Simulation summary

SG4 run on Ti2TlC [P63/mmc], Si substituting for C, 1 in 8 finished: density of states within about 0.4 eV of the Fermi energy = 0.419 states/eV per atom
HSE06 run on ZnSnSb2 [I-42d], Ta substituting for Zn, 1 in 8 finished: calculated E_gap (HOMO-LUMO) = 0.000 eV, largest atomic spin magnetic moment = 0.660 μB
r²SCAN+rVV10 run on Y4CoPd [C2/c], (010) facet, 13.1 Å thick finished: surface energy = 1.0 J m-2
r2SCAN run on MgIn2P2 [P63/mmc], (10-10) facet, 10.2 Å thick finished: average nearest-neighbor distance = 2.608 Å, vertical distance between the film's topmost and bottommost nuclei = 10.61 Å, separation of the closest pair of atoms = 2.571 Å